Simulation summary

orthorhombic rhodium germanide, neutral Ge on the Rh site, 32-atom cell by PBEsol -> density of states within about 0.4 eV of the Fermi energy 0.361 states/eV per atom
AlIn2ScN4 (#65) by revPBE -> computed bandgap energy 0.8 eV
HgCd2S2Se (#156), Bi at the Se position, 1 in 4 by HSE06 (remark: doubtful: the moment doesn't fit the electron count, so bands are partly filled on this k-mesh) -> computed HOMO-LUMO gap 0.000 eV, net magnetic moment of the simulation cell (spin only) 1.467 μ_B, largest local spin magnetic moment μ_spin 0.573 μ_B
AlIn2P3(11-20) surface (#156), 6.1 Å film by PBEsol -> E_vac − E_CBM 4.8 eV
GaInNAs(11-20) surface (#160), 7.4 Å film by r2SCAN+D3(BJ) (remark: doubtful: it includes the strain energy of another functional's geometry) -> E_surf 0.1 J/m²
NiCoSi2(110) surface (#25), 6.5 Å film by LDA -> density of states within about 0.2 eV of the Fermi energy 0.601 states/eV per atom, largest local spin magnetic moment μ_spin 0.001 μ_B
Al5Ga3Sb3As5 (#8) by PET-OMat-S+D3(BJ) (machine-learned potential) -> E_f -0.2 eV per atom
WCrSi4 (C2/m), neutral O interstitial, 36-atom cell by PBEsol -> density of states within about 0.4 eV of the Fermi energy 0.231 states/eV per atom